crystal	symmetry	theory	result
TlIn2AlS4	C2/c	hybrid DFT (HSE06)	calculated smallest valence-to-conduction band separation at the same k-point 2.50 eV; D_calc 4.38 g cm⁻³; signed distance to the hull of all other phases (positive above) 58 meV atom⁻¹
Sr2ZnGe	P21/m	hybrid DFT (HSE06)	calculated smallest valence-to-conduction band separation at the same k-point 0.37 eV; calculated Eg^SOC 0.14 eV
Cs4SnS4	P-43n	hybrid DFT (HSE06)	calculated smallest valence-to-conduction band separation at the same k-point 3.64 eV; calculated Eg^SOC 3.63 eV
Ga7Se10	C2	hybrid DFT (HSE06)	calculated smallest valence-to-conduction band separation at the same k-point 2.01 eV; calculated Eg^SOC 1.89 eV
Cs2Hf2Te5	C2/m	hybrid DFT (HSE06)	calculated smallest valence-to-conduction band separation at the same k-point 0.68 eV; calculated Eg^SOC 0.40 eV
Cu2MgSiO4	Pmn21	hybrid DFT (HSE06)	calculated smallest valence-to-conduction band separation at the same k-point 2.54 eV
Cr5O12	Ia-3d	r2SCAN+U	calculated smallest valence-to-conduction band separation at the same k-point 1.71 eV
RbSr3Cu11AuO16	Cm	hybrid DFT (HSE06)	calculated smallest valence-to-conduction band separation at the same k-point 2.85 eV; D_calc 5.42 g cm⁻³; signed distance to the hull of all other phases (positive above) 31 meV atom⁻¹